First-principles data

| Compound | System | Theory | Remark | Result |
|---|---|---|---|---|
| the reaction C2H6* → C2H5* + H* on Si-terminated ZrSi2(021) (axes c < a < b) | - | RPBE//rev-vdW-DF2 | the barrier may be too low, as DFT didn't follow the whole path; the reactant is unbound in this method, so this means little | intrinsic activation energy of the surface step, from the adsorbed reactant 1.54 eV |
| CCHCH2CO* dissociation to CCHCHCO* + H* at the (0001) surface of ruthenium | - | r2SCAN+rVV10//rev-vdW-DF2 | the same calculation in rev-vdW-DF2 missed its lab check | intrinsic activation energy of the surface step, from the adsorbed reactant 0.22 eV |
| reaction Mo((CH3)3CN)2(NH)* → Mo((CH3)3CN)(NH)* + (CH3)3CN* on Mo/N-terminated β-Mo2N(001) | - | RPBE//rev-vdW-DF2 | the program warned about an electronic state | intrinsic activation energy of the surface step, from the adsorbed reactant 1.31 eV |
| decomposition of chemisorbed or physisorbed CH3O to surface-bound HCHO and H on N/Ti-terminated TiN(100) | - | RPBE//rev-vdW-DF2 | - | intrinsic activation energy of the surface step, from the adsorbed reactant 1.93 eV |
| elementary step Co(CH3N(CH3)CH2CHN(CH3)CH3)* ⟶ Co* + CH3N(CH3)CH2CHN(CH3)CH3* on Al/Co-terminated CoAl(110) | - | optB88-vdW//rev-vdW-DF2 | the same calculation in rev-vdW-DF2 missed its lab check | intrinsic activation energy of the surface step, from the adsorbed reactant 1.38 eV |
| the reaction SiHCl2* → SiCl2* + H* on Si-terminated NbSi2(10-12) | - | RPBE//rev-vdW-DF2 | - | intrinsic activation energy of the surface step, from the adsorbed reactant 0.33 eV |
| CH2CHCHCH2* dissociation to CH2CHCHCH* + H* at the (110) surface of molybdenum | - | r2SCAN+rVV10//rev-vdW-DF2 | the same calculation in rev-vdW-DF2 missed its lab check | intrinsic activation energy of the surface step, from the adsorbed reactant 0.67 eV; ETS relative to the gas-phase reactant -2.60 eV |
| the reaction SiFN(CH3)2* → SiN(CH3)2* + F* on Si-terminated C54-TiSi2(111) | - | RPBE//rev-vdW-DF2 | - | intrinsic activation energy of the surface step, from the adsorbed reactant 0.65 eV |
| the reaction CH3OH* → CH2OH* + H* on Al-terminated θ-CuAl2(001) | - | RPBE//rev-vdW-DF2 | - | intrinsic activation energy of the surface step, from the adsorbed reactant 1.71 eV; ETS relative to the gas-phase reactant 1.37 eV |
| *SiH2OCH(CH2N(CH3)2)(CH3) → *dmap + *SiH2 step on nickel (111) | dmap: 1-dimethylamino-2-propoxide | optB88-vdW//rev-vdW-DF2 | the same calculation in rev-vdW-DF2 missed its lab check | intrinsic activation energy of the surface step, from the adsorbed reactant 0.81 eV |
| SiBr2Cl(ads) → SiBrCl(ads) + Br(ads) on Si-terminated TaSi2(10-12) | - | rev-vdW-DF2 | this method missed its lab check | intrinsic activation energy of the surface step, from the adsorbed reactant 0.16 eV |
| the reaction H2* → 2 H* on Al-terminated RuAl(100) | - | r2SCAN+rVV10//rev-vdW-DF2 | the same calculation in rev-vdW-DF2 missed its lab check | intrinsic activation energy of the surface step, from the adsorbed reactant 0.84 eV; ETS relative to the gas-phase reactant 0.80 eV |
| reaction Ni(CH2CHCH2)(Cp)* → Ni(CH2CHCH2)* + (Cp)* on Al/Ni-terminated NiAl(110) | - | RPBE//rev-vdW-DF2 | the saddle is mainly another motion than the bond's breaking; the reactant is unbound in this method, so this means little | intrinsic activation energy of the surface step, from the adsorbed reactant 1.77 eV |
| the reaction cyclo[CH(SiI2)CHCHCHCH]* → (Cp)* + SiI2* on Ru/Si-terminated CsCl-type RuSi(110) | - | optB88-vdW//rev-vdW-DF2 | the same calculation in rev-vdW-DF2 missed its lab check | intrinsic activation energy of the surface step, from the adsorbed reactant 0.81 eV |
| the reaction SiH3F* → SiH3* + F* on Si-terminated tetragonal WSi2(112) | - | rev-vdW-DF2 | this method missed its lab check | intrinsic activation energy of the surface step, from the adsorbed reactant 0.57 eV; ETS relative to the gas-phase reactant 0.29 eV |
| SiH3CH3* dissociation into CH3* and SiH3* on Cu(111) | - | rev-vdW-DF2 | this method missed its lab check; a lower path, on which other bonds change too, may exist | intrinsic activation energy of the surface step, from the adsorbed reactant 1.63 eV; ETS relative to the gas-phase reactant 1.24 eV |
| the reaction CH3C(CH)O* → CH3CO* + CH* on Ir(111) | - | optB88-vdW//rev-vdW-DF2 | the same calculation in rev-vdW-DF2 missed its lab check | intrinsic activation energy of the surface step, from the adsorbed reactant 0.69 eV |
| reaction MoH(Cp)* → Mo(Cp)* + H* on Si-terminated hexagonal MoSi2(10-11) | - | r2SCAN+rVV10//rev-vdW-DF2 | the same calculation in rev-vdW-DF2 missed its lab check | intrinsic activation energy of the surface step, from the adsorbed reactant 0.75 eV |
| the reaction Ta(NH2)Cl2* → TaCl2* + NH2* on N-terminated ε-TaN(10-11) | - | rev-vdW-DF2 | this method missed its lab check | intrinsic activation energy of the surface step, from the adsorbed reactant 0.70 eV |
| reaction iPr-dad* → CH3CH(CH3)NCHCH* + CH3CH(CH3)N* on Si-terminated NiSi2(111) | iPr-dad: 1,4-diisopropyl-1,4-diazabutadiene | r2SCAN+rVV10//rev-vdW-DF2 | the same calculation in rev-vdW-DF2 missed its lab check | intrinsic activation energy of the surface step, from the adsorbed reactant 1.55 eV; ETS relative to the gas-phase reactant -1.44 eV |
| AlHI2* ⟶ AlI2* + H* at the Al-terminated (110) facet of γ-phase TiAl | - | rev-vdW-DF2 | this method missed its lab check | intrinsic activation energy of the surface step, from the adsorbed reactant 0.13 eV; ETS relative to the gas-phase reactant -2.15 eV |
| CCC* → C2* + C* on Ni/Si-terminated NiSi(111) | - | r2SCAN+rVV10//rev-vdW-DF2 | the same calculation in rev-vdW-DF2 missed its lab check; a much lower path may exist | intrinsic activation energy of the surface step, from the adsorbed reactant 2.23 eV |
| the reaction Hf(NH)Br2* → HfBr2* + NH* on Hf/N-terminated HfN(100) | - | RPBE//rev-vdW-DF2 | the program warned about an electronic state | intrinsic activation energy of the surface step, from the adsorbed reactant 2.08 eV |
| the reaction SiF2* → SiF* + F* on Si-terminated PtSi(011) (axes b < a < c) | - | rev-vdW-DF2 | this method missed its lab check | intrinsic activation energy of the surface step, from the adsorbed reactant 0.69 eV; ETS relative to the gas-phase reactant -1.22 eV |